First-principles data

[scalar-relativistic r²SCAN] isolated system of one neutral bromine atom and one neutral xenon atom, lowest-energy electronic state found: HOMO energy at 0.3 Å = -4.20 eV, HOMO energy at 0.35 Å = -2.65 eV, HOMO energy at 0.4 Å = -3.21 eV, HOMO energy at 0.45 Å = -2.71 eV, HOMO energy at 0.5 Å = -3.82 eV, HOMO energy at 0.6 Å = -2.59 eV
[scalar-relativistic r²SCAN] isolated system of one neutral titanium atom and one neutral lutetium atom, lowest-energy electronic state found: HOMO energy at 0.7 Å = -4.38 eV, HOMO energy at 0.8 Å = -4.90 eV, HOMO energy at 0.9 Å = -4.04 eV, HOMO energy at 1 Å = -3.81 eV, HOMO energy at 1.1 Å = -3.59 eV, HOMO energy at 1.2 Å = -2.86 eV
[scalar-relativistic r²SCAN] an isolated pair of neutral La and Bi atoms, lowest electronic state found: HOMO energy at 0.4 Å = -2.87 eV, HOMO energy at 0.45 Å = -2.78 eV, HOMO energy at 0.5 Å = -2.81 eV, HOMO energy at 0.6 Å = -3.82 eV, HOMO energy at 0.7 Å = -4.00 eV, HOMO energy at 0.8 Å = -3.94 eV
[scalar-relativistic r²SCAN] isolated system of one neutral xenon atom and one neutral iridium atom, lowest-energy electronic state found: HOMO energy at 2.6 Å = -5.12 eV, HOMO energy at 2.8 Å = -5.04 eV
[scalar-relativistic r²SCAN] isolated system of one neutral oxygen atom and one neutral zirconium atom, lowest-energy electronic state found: HOMO energy at 1 Å = -2.93 eV, HOMO energy at 1.1 Å = -3.07 eV, HOMO energy at 1.2 Å = -3.01 eV, HOMO energy at 1.3 Å = -3.09 eV, HOMO energy at 1.4 Å = -3.26 eV, HOMO energy at 1.5 Å = -3.50 eV
[scalar-relativistic r²SCAN] isolated system of one neutral potassium atom and one neutral scandium atom, lowest-energy electronic state found: HOMO energy at 1.8 Å = -2.52 eV, HOMO energy at 2 Å = -2.78 eV, HOMO energy at 2.2 Å = -2.93 eV, HOMO energy at 2.4 Å = -2.88 eV, HOMO energy at 2.6 Å = -2.73 eV, HOMO energy at 2.8 Å = -2.55 eV
[scalar-relativistic r²SCAN] isolated system of one neutral magnesium atom and one neutral lead atom, lowest-energy electronic state found: HOMO energy at 0.25 Å = -3.67 eV, HOMO energy at 0.3 Å = -3.67 eV, HOMO energy at 0.35 Å = -6.71 eV, HOMO energy at 0.4 Å = -7.47 eV, HOMO energy at 0.45 Å = -7.16 eV, HOMO energy at 0.5 Å = -6.40 eV
[scalar-relativistic r²SCAN] isolated system of one neutral boron atom and one neutral yttrium atom, lowest-energy electronic state found: HOMO energy at 0.125 Å = -4.12 eV, HOMO energy at 0.15 Å = -4.10 eV, HOMO energy at 0.2 Å = -4.11 eV, HOMO energy at 0.25 Å = -4.10 eV, HOMO energy at 0.3 Å = -3.75 eV, HOMO energy at 0.35 Å = -2.98 eV
[scalar-relativistic r²SCAN] isolated system of one neutral argon atom and one neutral indium atom, lowest-energy electronic state found: HOMO energy at 1.2 Å = -2.82 eV, HOMO energy at 1.3 Å = -2.78 eV, HOMO energy at 1.4 Å = -2.73 eV, HOMO energy at 1.5 Å = -2.69 eV, HOMO energy at 1.6 Å = -2.66 eV, HOMO energy at 1.8 Å = -2.65 eV
[scalar-relativistic r²SCAN] isolated system of one neutral gallium atom and one neutral platinum atom, lowest-energy electronic state found: HOMO energy at 1.4 Å = -4.73 eV, HOMO energy at 1.5 Å = -4.87 eV, HOMO energy at 1.6 Å = -4.99 eV, HOMO energy at 1.8 Å = -5.17 eV, HOMO energy at 2 Å = -5.22 eV
[scalar-relativistic r²SCAN] an isolated pair of neutral Ar and Re atoms, lowest electronic state found: HOMO energy at 0.3 Å = -5.84 eV, HOMO energy at 0.35 Å = -5.59 eV, HOMO energy at 0.4 Å = -5.29 eV, HOMO energy at 0.45 Å = -5.29 eV, HOMO energy at 0.5 Å = -5.45 eV, HOMO energy at 0.6 Å = -5.85 eV
[scalar-relativistic r²SCAN] isolated system of one neutral beryllium atom and one neutral potassium atom, lowest-energy electronic state found: HOMO energy at 1.3 Å = -2.90 eV, HOMO energy at 1.4 Å = -2.93 eV, HOMO energy at 1.5 Å = -2.93 eV, HOMO energy at 1.6 Å = -2.90 eV, HOMO energy at 1.8 Å = -2.87 eV, HOMO energy at 2 Å = -2.52 eV
[scalar-relativistic r²SCAN] isolated system of one neutral bromine atom and one neutral indium atom, lowest-energy electronic state found: HOMO energy at 2.2 Å = -5.91 eV
[scalar-relativistic r²SCAN] isolated system of one neutral beryllium atom and one neutral krypton atom, lowest-energy electronic state found: HOMO energy at 2.4 Å = -4.65 eV, HOMO energy at 2.6 Å = -4.94 eV, HOMO energy at 2.8 Å = -5.18 eV, HOMO energy at 3 Å = -5.37 eV, HOMO energy at 3.25 Å = -5.52 eV, HOMO energy at 3.5 Å = -5.62 eV
[scalar-relativistic r²SCAN] an isolated pair of neutral F and Sr atoms, lowest electronic state found: HOMO energy at 0.15 Å = -4.79 eV, HOMO energy at 0.2 Å = -4.54 eV, HOMO energy at 0.25 Å = -4.56 eV, HOMO energy at 0.3 Å = -3.84 eV, HOMO energy at 0.35 Å = -4.69 eV, HOMO energy at 0.4 Å = -4.74 eV
[scalar-relativistic r²SCAN] isolated system of one neutral fluorine atom and one neutral xenon atom, lowest-energy electronic state found: HOMO energy at 1.1 Å = -3.07 eV, HOMO energy at 1.2 Å = -3.16 eV, HOMO energy at 1.3 Å = -3.30 eV, HOMO energy at 1.4 Å = -3.52 eV, HOMO energy at 1.5 Å = -3.88 eV, HOMO energy at 1.6 Å = -4.35 eV
[scalar-relativistic r²SCAN] single gas-phase pair of neutral Li atoms, lowest-energy electronic state found: HOMO energy at 2 Å = -3.46 eV, HOMO energy at 2.2 Å = -3.37 eV
[scalar-relativistic r²SCAN] isolated system of one neutral zirconium atom and one neutral tantalum atom, lowest-energy electronic state found: HOMO energy at 0.35 Å = -3.67 eV, HOMO energy at 0.4 Å = -2.77 eV, HOMO energy at 0.45 Å = -4.41 eV, HOMO energy at 0.5 Å = -4.92 eV, HOMO energy at 0.6 Å = -4.50 eV, HOMO energy at 0.7 Å = -4.58 eV
[scalar-relativistic r²SCAN] isolated system of one neutral technetium atom and one neutral palladium atom, lowest-energy electronic state found: HOMO energy at 0.7 Å = -3.64 eV, HOMO energy at 0.8 Å = -3.45 eV, HOMO energy at 0.9 Å = -4.13 eV, HOMO energy at 1 Å = -4.26 eV, HOMO energy at 1.1 Å = -3.57 eV, HOMO energy at 1.2 Å = -3.65 eV
[scalar-relativistic r²SCAN] isolated system of one neutral beryllium atom and one neutral iron atom, lowest-energy electronic state found: HOMO energy at 0.1 Å = -5.34 eV, HOMO energy at 0.125 Å = -5.38 eV, HOMO energy at 0.15 Å = -5.42 eV, HOMO energy at 0.2 Å = -5.48 eV, HOMO energy at 0.25 Å = -5.54 eV, HOMO energy at 0.3 Å = -4.96 eV
[scalar-relativistic r²SCAN] isolated system of one neutral helium atom and one neutral neon atom, lowest-energy electronic state found: HOMO energy at 2 Å = -13.71 eV, HOMO energy at 2.2 Å = -13.85 eV, HOMO energy at 2.4 Å = -13.92 eV
[scalar-relativistic r²SCAN] an isolated pair of neutral Zn and Mo atoms, lowest electronic state found: HOMO energy at 1.3 Å = -4.19 eV, HOMO energy at 1.4 Å = -4.10 eV, HOMO energy at 1.5 Å = -3.94 eV, HOMO energy at 1.6 Å = -3.69 eV, HOMO energy at 1.8 Å = -3.89 eV, HOMO energy at 2 Å = -4.01 eV
[scalar-relativistic r²SCAN] isolated system of one neutral titanium atom and one neutral cadmium atom, lowest-energy electronic state found (remark: the basis may hold a barely bound electron too tightly): HOMO energy at 0.25 Å = -0.92 eV
[scalar-relativistic r²SCAN] isolated system of one neutral neon atom and one neutral calcium atom, lowest-energy electronic state found: HOMO energy at 1.5 Å = -3.42 eV, HOMO energy at 1.6 Å = -3.43 eV, HOMO energy at 1.8 Å = -3.45 eV, HOMO energy at 2 Å = -3.48 eV, HOMO energy at 2.2 Å = -3.52 eV, HOMO energy at 2.4 Å = -3.56 eV